Simulation summary

RbKLiBi (P2_1/m)
functional: SCAN
theoretical energy band gap: 0.68 eV

InB4Sb5 (Imm2)
functional: r2SCAN
E_f: 0.36 eV/atom

Sr2Ta2O7 (C2/m)
functional: PBEsol
electron band mass: 2.03 m0

Au2GeS3 (Cc)
functional: PBEsol
compression modulus: 39 GPa

Ag3SnF7 (Cm), at 8 GPa
functional: PBEsol
volume: 12.5 A^3/atom

LiCdTeI (R3m)
functional: LDA
hole eff. mass (directional harmonic avg.): 0.271 m0
Hill-averaged shear modulus G_H: 7.67 GPa
polycrystalline Young's modulus (Hill): 21.15 GPa
single-crystal elastic constant C11: 48.83 GPa
single-crystal elastic constant C12: 29.79 GPa

Ir5Pt (P4/mmm)
functional: r2SCAN+rVV10
near-Fermi-level density of states (DOS, window half-width ≈ 0.4 eV): 0.987 states/eV per atom

LiNbO2 (P6_3/mmc)
functional: r2SCAN
theoretical energy band gap: 1.84 eV

BaSbAsBi (Cm)
functional: LDA
E_f: -0.54 eV/atom

TiTaGe (I4/mmm)
functional: rev-vdW-DF2
volume: 17.2 A^3/atom

NbTa2C3 (C2/m)
functional: r2SCAN
near-Fermi-level density of states (DOS, window half-width ≈ 0.4 eV): 0.317 states/eV per atom
max. Γ phonon freq. (computed cell): 675.6 cm-1

L10 MnNi (P4/mmm)
functional: r2SCAN
E_f: -0.31 eV/atom

MgHgPb2As3P (P1), on the lattice of MgHgSn2As3P
functional: PBEsol
lowest q = 0 optical phonon frequency ν_opt (minus sign if imaginary): 21.53 cm-1

HfPbGe2O8 (Cmmm)
functional: PET-OMAD-S (machine-learned potential)
volume: 11.3 A^3/atom

ZnHgSTe (Pmm2)
functional: PBEsol
remark: without LO-TO splitting
highest phonon wavenumber at q = 0 (without LO–TO splitting): 270 cm-1

Au3TaS3Te (R3m)
functional: r2SCAN
electron band mass: 0.25 m0

PtNiSi (P4_2/mmc)
functional: HSE06
remark: without LO-TO splitting
highest phonon wavenumber at q = 0 (without LO–TO splitting): 438 cm-1

Ni3Pb (Pm-3m)
functional: r2SCAN
volume: 13.3 A^3/atom

Be2Mg2Se3Te (R3m), [1-100] axis strained uniaxially by -2%
functional: LDA
theoretical energy band gap: 0.68 eV

YNi4Sn (Cmmm)
functional: LDA
volume: 14.3 A^3/atom

HfCuPd3Zn (R3m), lattice fixed to that of HfMn3CuZn
functional: LDA
theoretical energy band gap: 0.00 eV

Cu3Ti (Fm-3m)
functional: EAM (force field)
lowest q = 0 optical phonon frequency ν_opt (minus sign if imaginary): 172.5 cm-1

CoPt4Cd (P4/mmm)
functional: PBEsol
volume: 14.8 A^3/atom

CaPt2GaSi (I4mm)
functional: AM05
E_f: -0.87 eV/atom